r2SCAN+SOC gives Cd3Th(0001) [No. 194] (thickness t = 7.3 Å) a workfunction of 3.65 eV.
SCAN gives As substituting for S (4-fold site) in a sheet of HfS3 (16.7% As) (remark: doubtful) a workfunction of 5.58 eV.
DFT-PBEsol gives Pb4AuRh(100) [No. 97] (thickness t = 13.9 Å) a workfunction of 3.80 eV.
AM05 gives Te_Br in a sheet of AuBr (Te doping level: 25%) (remark: doubtful: the cells may differ in a second way, such as a distortion that only some of them made, so their differences needn't come from the stated change) a workfunction of 5.33 eV.
DFT-PBEsol predicts that ordered NiGe0.5Si0.5(001) [No. 4] (thickness t = 9.2 Å) has a workfunction of 4.61 eV.
MS2 predicts that rock-salt AlAs(001) [No. 225] (thickness t = 7.9 Å) has a workfunction of 4.83 eV.
DFT-PBEsol gives the (10-10) surface of Ti2CrN3 [P-3m1] (7.7 Å film) a workfunction of 3.70 eV.
DFT (LDA) predicts that the (110) surface of CoPdGeSi [P4mm] (7.0 Å film) has a workfunction of 4.89 eV.
DFT-PBEsol predicts that a (100) film of Li2VO2F (about 9 Å thick (on the ordered crystal's own axes), with Mn for the outermost V) has a workfunction of 4.11 eV.
DFT-PBEsol predicts that NiFeMn(11-20) [No. 156] (thickness t = 6.1 Å) (remark: doubtful: a missing or small moment may come from starting with too little spin, or none) has a workfunction of 4.55 eV.
RPBE gives the (10-10) surface of HfTiN2 [P-3m1] (7.9 Å film) a workfunction of 3.53 eV.
DFT (r2SCAN) predicts that NiPdGe(010) [No. 38] (thickness t = 22.2 Å) has a workfunction of 4.67 eV.